{"formula": "La2CuGaO6", "sg": "R-3", "xc": "DFT (r2SCAN)", "highest magnetic moment on any atom [Bohr magnetons]": 0.99, "μ_0M [T]": 0.00, "energy of the lowest non-ferromagnetic order relative to the ferromagnetic state [meV per magnetic atom]": -47}
{"formula": "NaLiFeO₃", "sg": "#43", "xc": "r2SCAN+U", "highest magnetic moment on any atom [Bohr magnetons]": 3.28, "μ_0M [T]": 0.00, "energy of the lowest non-ferromagnetic order relative to the ferromagnetic state [meV per magnetic atom]": -19}
{"formula": "CoFe₃O₆", "sg": "#146", "xc": "r2SCAN+rVV10", "highest magnetic moment on any atom [Bohr magnetons]": 3.72, "μ_0M [T]": 0.61, "energy of the lowest non-ferromagnetic order relative to the ferromagnetic state [meV per magnetic atom]": -261}
{"formula": "VSiO₃", "sg": "#148", "xc": "DFT (r2SCAN)", "highest magnetic moment on any atom [Bohr magnetons]": 2.02, "μ_0M [T]": 0.00, "energy of the lowest non-ferromagnetic order relative to the ferromagnetic state [meV per magnetic atom]": -450}
{"formula": "YCr₂Si₂C", "sg": "#123", "xc": "DFT (r2SCAN)", "highest magnetic moment on any atom [Bohr magnetons]": 1.35, "μ_0M [T]": 0.00, "absolute spin polarisation at the Fermi level [%]": 0.0, "energy of the lowest non-ferromagnetic order relative to the ferromagnetic state [meV per magnetic atom]": -18}
{"formula": "Cu3Co2V2O10", "sg": "P-3m1", "xc": "DFT (r2SCAN)", "highest magnetic moment on any atom [Bohr magnetons]": 2.44, "μ_0M [T]": 0.00}
{"formula": "Lu₅IrPb₂", "sg": "#140", "xc": "DFT (r2SCAN)", "remark": "the magnetic order is undecided", "highest magnetic moment on any atom [Bohr magnetons]": 0.18, "μ_0M [T]": 0.00, "absolute spin polarisation at the Fermi level [%]": 0.0, "energy of the lowest non-ferromagnetic order relative to the ferromagnetic state [meV per magnetic atom]": -3}
{"formula": "Cs₂MnSnTe₄", "sg": "#70", "xc": "r2SCAN+rVV10", "highest magnetic moment on any atom [Bohr magnetons]": 4.37, "μ_0M [T]": 0.00, "energy of the lowest non-ferromagnetic order relative to the ferromagnetic state [meV per magnetic atom]": -6}
{"formula": "Na₂Mn₂As₂O₇(AsO₄)", "sg": "#5", "xc": "PBE+U", "highest magnetic moment on any atom [Bohr magnetons]": 3.92, "μ_0M [T]": 0.40, "absolute spin polarisation at the Fermi level [%]": 100, "energy of the lowest non-ferromagnetic order relative to the ferromagnetic state [meV per magnetic atom]": 4}
{"formula": "Co₃TiSe₄", "sg": "#81", "xc": "r2SCAN+rVV10", "highest magnetic moment on any atom [Bohr magnetons]": 2.15, "μ_0M [T]": 0.00}
{"formula": "GdPdBi", "sg": "F-43m", "xc": "DFT (PBE)", "highest magnetic moment on any atom [Bohr magnetons]": 6.96, "μ_0M [T]": 0.00, "absolute spin polarisation at the Fermi level [%]": 0.0, "energy of the lowest non-ferromagnetic order relative to the ferromagnetic state [meV per magnetic atom]": -4}
{"formula": "BaMn2N2", "sg": "P-3m1", "xc": "DFT (r2SCAN)", "highest magnetic moment on any atom [Bohr magnetons]": 3.36, "μ_0M [T]": 0.00, "absolute spin polarisation at the Fermi level [%]": 0.0}
{"formula": "Cr4Si2N7", "sg": "P-3m1", "xc": "DFT (r2SCAN)", "highest magnetic moment on any atom [Bohr magnetons]": 2.23, "μ_0M [T]": 0.00, "absolute spin polarisation at the Fermi level [%]": 0.0, "energy of the lowest non-ferromagnetic order relative to the ferromagnetic state [meV per magnetic atom]": -111}
{"formula": "KMo₂F₇", "sg": "#139", "xc": "r2SCAN+U", "highest magnetic moment on any atom [Bohr magnetons]": 1.57, "μ_0M [T]": 0.00, "energy of the lowest non-ferromagnetic order relative to the ferromagnetic state [meV per magnetic atom]": -8}
{"formula": "KLaVO₄", "sg": "#129", "xc": "r2SCAN+U", "highest magnetic moment on any atom [Bohr magnetons]": 0.70, "μ_0M [T]": 0.00, "energy of the lowest non-ferromagnetic order relative to the ferromagnetic state [meV per magnetic atom]": -56}
{"formula": "YCr₂Ge₂", "sg": "#139", "xc": "DFT (PBE)", "highest magnetic moment on any atom [Bohr magnetons]": 2.33, "μ_0M [T]": 0.00, "absolute spin polarisation at the Fermi level [%]": 0.0, "energy of the lowest non-ferromagnetic order relative to the ferromagnetic state [meV per magnetic atom]": -231}